Simulation summary

DFT (PBE) predicts that the (11-20) surface of PtTe (R-3m) (7.9 Å film) has an E_vac − EF of 4.79 eV. r2SCAN meta-GGA predicts that the Vac(Al)⁰ defect (site 2 of 5) in trigonal Al5As3GaP3 (P3m1) (48-atom cell) (remark: doubtful: the moment doesn't fit the electron count, so bands are partly filled on this k-mesh) has a net magnetic moment of the simulation cell (spin only) of 1.736 μB and a largest local spin magnetic moment μ_spin of 0.205 μB.